| formula | symmetry | method | hole mobility in the ab plane at 300 K [cm²/Vs] | μp (⊥ stress, avg., 300 K) [cm²/Vs] |
|---|---|---|---|---|
| CuPt-ordered InAlP2 | R3m | PBEsol on HSE06 bands+SOC | 223.8 | 223.8 |